Calculated properties

MACE-MPA-0 (machine-learned potential) predicts that Zr4Co7Ge6 (Im-3m) (+3% uniaxial strain along [001]) has an energy relative to the unstrained cell of 8.284 meV/atom and a uniaxial stress, positive in tension of 6.031 GPa.